Computed values

crystal & space group & system & theory & remark & result \\
\hline
Al2AuInP4 & Pmm2, No. 25 & -1.6% uniaxial strain along [010] & MACE-MPA-0 (machine-learned potential) & - & energy difference ΔE with respect to the unstrained lattice 1.279 meV atom⁻¹; σ (uniaxial, tension positive) -1.137 GPa \\
AlGa2As3 & I-4m2, No. 119 & +3% uniaxial strain along [110] & DFT-PBE & - & energy difference ΔE with respect to the unstrained lattice 4.928 meV atom⁻¹; σ (uniaxial, tension positive) 2.320 GPa \\
GaIn5As6 & Cm, No. 8 & +2.4% biaxial strain in the (001) plane & AM05 & - & energy difference ΔE with respect to the unstrained lattice 11.13 meV atom⁻¹; average in-plane stress (tensile positive) 2.585 GPa \\
niobium phosphide & I4_1md, No. 109 & +3% biaxial strain in the (110) plane, other dimensions held & DFT-PBE & - & energy difference ΔE with respect to the unstrained lattice 37.34 meV atom⁻¹; average in-plane stress (tensile positive) 11.88 GPa \\
CuAgCl2 & P3m1, No. 156 & +1.2% biaxial strain in the (0001) plane & DFT-PBE & - & energy difference ΔE with respect to the unstrained lattice 0.616 meV atom⁻¹; average in-plane stress (tensile positive) 0.441 GPa \\
WNbTe4 & Pmn2_1, No. 31 & +2.4% biaxial strain in the (100) plane & PBE+D3(BJ) & doubtful & energy difference ΔE with respect to the unstrained lattice 10.03 meV atom⁻¹ \\
inverse Heusler CoMn2Ge & F-43m, No. 216 & +1% uniaxial strain along [001], other dimensions held & CHGNet 0.3.0 (machine-learned potential) & - & energy difference ΔE with respect to the unstrained lattice 0.603 meV atom⁻¹; σ (uniaxial, tension positive) 1.630 GPa \\
Si2CO6 & C2, No. 5 & -1.5% biaxial strain in the (001) plane, other dimensions held & PET-OMat-S (machine-learned potential) & - & energy difference ΔE with respect to the unstrained lattice 2.915 meV atom⁻¹; average in-plane stress (tensile positive) -2.954 GPa \\
Zn2HgBeTe4 & Pm, No. 6 & +3% biaxial strain in the (001) plane & DFT-PBEsol & - & energy difference ΔE with respect to the unstrained lattice 13.34 meV atom⁻¹; average in-plane stress (tensile positive) 2.523 GPa \\
CrNbW2N4 & P3m1, No. 156 & -2% biaxial strain in the (0001) plane & DFT-r2SCAN & doubtful & energy difference ΔE with respect to the unstrained lattice 19.27 meV atom⁻¹ \\
arsenic sulfoiodide & Pnma, No. 62 & -2% biaxial strain in the (001) plane & r2SCAN+D3(BJ) & - & energy difference ΔE with respect to the unstrained lattice 3.866 meV atom⁻¹; average in-plane stress (tensile positive) -1.134 GPa \\
delafossite copper tantalum nitride & - & -0.8% biaxial strain in the (10-10) plane & PET-OMAD-S (machine-learned potential) & - & energy difference ΔE with respect to the unstrained lattice 1.522 meV atom⁻¹; average in-plane stress (tensile positive) -2.322 GPa \\
rhombohedral BaTiO3 & R3m & -1.5% uniaxial strain along [0001], other dimensions held & vdW-DF-cx & - & energy difference ΔE with respect to the unstrained lattice 2.388 meV atom⁻¹; σ (uniaxial, tension positive) -4.085 GPa \\
SnSiGe2 & I-42d & +2% uniaxial strain along [001] & DFT-PBE & - & energy difference ΔE with respect to the unstrained lattice 2.374 meV atom⁻¹; σ (uniaxial, tension positive) 1.523 GPa \\
SiGe & P-3m1, No. 164 & +1.2% biaxial strain in the (0001) plane & PET-OMat-S (machine-learned potential) & - & energy difference ΔE with respect to the unstrained lattice 3.445 meV atom⁻¹; average in-plane stress (tensile positive) 2.069 GPa \\
RuMoSr2Ba2O8 & Amm2, No. 38 & -2% biaxial strain in the (001) plane & SevenNet-l3i5 (machine-learned potential) & - & energy difference ΔE with respect to the unstrained lattice 9.258 meV atom⁻¹; average in-plane stress (tensile positive) -5.009 GPa \\